DFT results

Crystal, Symmetry, System, Theory, Remark, Result
MgAu₂Al, "P6₃/mmc, no. 194", -, PET-OMAD-S (machine-learned potential), -, enthalpy of formation -0.5 eV/atom
LuScH₂Br₄, "P-6m2, no. 187", 1:1 superlattice, HSE06+BSE, doubtful, binding energy of the lowest Q = 0 exciton 0.630 eV; spectral position of the lowest-energy bright exciton 3.153 eV; 589 nm refractive index with excitonic contributions included 2.405